We ran r2SCAN+rVV10 on CsNaGe2Cl6 [C2/c] and found that its ⟨V_Bader⟩(Cs) is 38.6 Å^3, its ⟨V_Bader⟩(Na) is 10.4 Å^3, its ⟨V_Bader⟩(Ge) is 22.0 Å^3 and its ⟨V_Bader⟩(Cl) is 33.5 Å^3. We ran DFT-r2SCAN on Sr2Ni2In [Immm] and found that its ⟨V_Bader⟩(Sr) is 20.5 Å^3, its ⟨V_Bader⟩(Ni) is 23.2 Å^3 and its ⟨V_Bader⟩(In) is 31.2 Å^3. We ran DFT-r2SCAN on Y₂Cu₃Si [Fmmm] and found that its ⟨V_Bader⟩(Y) is 15.4 Å^3, its ⟨V_Bader⟩(Cu) is 18.9 Å^3 and its ⟨V_Bader⟩(Si) is 22.8 Å^3. When Y4Ni2Ge4Bi [C2/m] is calculated with DFT-r2SCAN, the ⟨V_Bader⟩(Y) is 16.2 Å^3, the ⟨V_Bader⟩(Ni) is 15.6 Å^3, the ⟨V_Bader⟩(Ge) is 23.9 Å^3 and the ⟨V_Bader⟩(Bi) is 33.3 Å^3. When Fr₃Bi₂Cl₉ [P3̄m1] is calculated with r2SCAN+rVV10, the ⟨V_Bader⟩(Fr) is 43.1 Å^3, the ⟨V_Bader⟩(Bi) is 19.9 Å^3 and the ⟨V_Bader⟩(Cl) is 33.6 Å^3. We ran r2SCAN+U on BaYFe₂O₅ [P4/mmm] and found that its ⟨V_Bader⟩(Ba) is 21.8 Å^3, its ⟨V_Bader⟩(Y) is 12.1 Å^3, its ⟨V_Bader⟩(Fe) is 9.2 Å^3 and its ⟨V_Bader⟩(O) is 12.6 Å^3. When La₅Fe₂ [C2/c] is calculated with DFT-r2SCAN, the ⟨V_Bader⟩(La) is 30.3 Å^3 and the ⟨V_Bader⟩(Fe) is 27.8 Å^3. We ran DFT-r2SCAN on Ni₄InSb₁₂ [Im3̄] and found that its ⟨V_Bader⟩(Ni) is 14.0 Å^3, its ⟨V_Bader⟩(In) is 24.5 Å^3 and its ⟨V_Bader⟩(Sb) is 26.3 Å^3. When Hf3NiRh2InAl2 [Amm2] is calculated with DFT-r2SCAN, the ⟨V_Bader⟩(Hf) is 14.0 Å^3, the ⟨V_Bader⟩(Ni) is 21.5 Å^3, the ⟨V_Bader⟩(Rh) is 24.4 Å^3, the ⟨V_Bader⟩(In) is 19.8 Å^3 and the ⟨V_Bader⟩(Al) is 10.0 Å^3. When CsCuPuS3 [Cmcm] is calculated with r2SCAN+rVV10, the ⟨V_Bader⟩(Cs) is 35.9 Å^3, the ⟨V_Bader⟩(Cu) is 13.3 Å^3, the ⟨V_Bader⟩(Pu) is 18.5 Å^3 and the ⟨V_Bader⟩(S) is 29.1 Å^3. We ran r2SCAN+rVV10 on C₂₀H₁₇ClN₂O₄ [P1] and found that its ⟨V_Bader⟩(C) is 10.6 Å^3, its ⟨V_Bader⟩(H) is 5.9 Å^3, its ⟨V_Bader⟩(O) is 17.5 Å^3, its ⟨V_Bader⟩(N) is 12.0 Å^3 and its ⟨V_Bader⟩(Cl) is 5.5 Å^3. We ran DFT-r2SCAN on CaCu₂SiSe₄ [I4̄2m] and found that its ⟨V_Bader⟩(Ca) is 15.6 Å^3, its ⟨V_Bader⟩(Cu) is 16.1 Å^3, its ⟨V_Bader⟩(Si) is 8.5 Å^3 and its ⟨V_Bader⟩(Se) is 32.1 Å^3. We ran DFT-r2SCAN on UCu2P2 [P-3m1] and found that its ⟨V_Bader⟩(U) is 19.6 Å^3, its ⟨V_Bader⟩(Cu) is 12.8 Å^3 and its ⟨V_Bader⟩(P) is 19.6 Å^3. We ran r2SCAN+U on La3Fe4CmO12 [Pm] and found that its ⟨V_Bader⟩(La) is 17.4 Å^3, its ⟨V_Bader⟩(Fe) is 7.3 Å^3, its ⟨V_Bader⟩(Cm) is 16.6 Å^3 and its ⟨V_Bader⟩(O) is 12.1 Å^3. We ran DFT-r2SCAN on Ba₂Ni₂Ag [Immm] and found that its ⟨V_Bader⟩(Ba) is 27.5 Å^3, its ⟨V_Bader⟩(Ni) is 21.7 Å^3 and its ⟨V_Bader⟩(Ag) is 25.7 Å^3. When CaHf₈S₁₆ [P3̄m1] is calculated with r2SCAN+rVV10, the ⟨V_Bader⟩(Ca) is 13.8 Å^3, the ⟨V_Bader⟩(Hf) is 12.2 Å^3 and the ⟨V_Bader⟩(S) is 28.6 Å^3.